A Ga atom (bonded to 5 O; 3.30 Å from the defect) at interstitial H (charge -1; as H on metal; nearest metals Zn at 1.7 Å, Ga at 1.7 Å, Ga at 3.2 Å, Ga at 3.3 Å and Ga at 3.4 Å) in amorphous oxide of Ga and Zn in the atomic ratio 2:1 was studied in r2SCAN (remark: such values missed their lab check; a learned potential made the glass; usually not the lowest form at this charge; includes a lasting rearrangement of the glass), where its ⁷¹Ga quadrupolar coupling constant C_Q equals 14.7 MHz and its quadrupolar asymmetry equals 0.30.
the reaction Ni(tmeda)Cl* + Al(CH3)2Cl2* → Ni(tmeda)(CH3)Cl* + Al(CH3)Cl2* on Al-terminated Ni2Al3(10-11) (tmeda: tetramethylethylenediamine) was studied in harmonic transition-state theory on r2SCAN+rVV10//rev-vdW-DF2 (remark: the same calculation in rev-vdW-DF2 missed its lab check on barriers; the barrier may be far too high, as the path may not begin at the reactant's lowest pose; further bonds break past the saddle), where its log10 k_fwd (s⁻¹ per site, unit coverages) at 200 °C equals -6.5, its log10 k_fwd (s⁻¹ per site, unit coverages) at 300 °C equals -3.3 and its log10 k_fwd (s⁻¹ per site, unit coverages) at 400 °C equals -1.0.
Within r2SCAN, an O atom (bonded to 3 In and 1 Zn; 3.75 Å from the defect) at an O vacancy with one H 2.4 Å away (charge -1; as H on metal; the missing O was bonded to 1 In and 3 Zn; the metals nearest to the vacant site are In at 1.7 Å, Zn at 1.8 Å, Zn at 2.0 Å, Zn at 2.3 Å and In at 3.3 Å) in amorphous oxide of In and Zn in the atomic ratio 1:3 (remark: not checked against measurements; a learned potential made the glass; it may ionize in a larger cell; metals trap two of the electrons, and in HSE06 such forms are almost never as stable as charge +1; without the cell's charged background, about 0.2 eV higher per unit of positive charge; with the core hole its sign may differ) is found to have an initial-state contribution to the O 1s binding energy shift from the average over O atoms in the defect-free film of -0.47 eV and a change in the atom's initial-state O 1s binding energy on introducing the defect of -0.11 eV.
the reaction AlHCl* → AlH* + Cl* on Al/Ru-terminated RuAl(110) was studied in optB88-vdW//rev-vdW-DF2 (remark: the same calculation in rev-vdW-DF2 missed its lab check), where its reaction barrier measured from the adsorbed reactant equals 0.80 eV.